Computed values

4H-carborundum [P6_3mc, hexagonal], point defect Re(Si), 4H polytype, charge +1, spin 1, on the quasi-cubic site of Si, about C3v symmetry, nucleus: Re with 4 C at 1.97 to 1.99 Å, part of the defect and with the most spin / HSE / net spin on the atom (in its Voronoi cell) 1.433 electrons / net s spin on the atom (in its PAW sphere) 0.019 electrons / net p spin on the atom (in its PAW sphere) -0.001 electrons / net d spin on the atom (in its PAW sphere) 1.440 electrons
monoclinic zirconium(IV) oxide, Ga(Zr)–Ta(Zr) complex, charge +1, spin 1/2, about C1 symmetry, nucleus: Ta with 7 O at 1.95 to 2.26 Å, part of the defect, 4.1 Å from the atom with the most spin / HSE (remark: a lower, rearranged state exists) / net spin on the atom (in its Voronoi cell) 0.000 electrons
monoclinic hafnium(IV) oxide, S(O)–Zr(Hf) complex, charge +1, spin 1/2, on the O site with 3 Hf at a mean 2.08 Å, about C1 symmetry, nucleus: Hf with 6 O at 2.05 to 2.25 Å and 1 S at 2.43 Å, 2.43 Å from the atom with the most spin / DD-PBE0 on HSE06 geometries (remark: this charge is never the stable one) / net spin on the atom (in its Voronoi cell) 0.012 electrons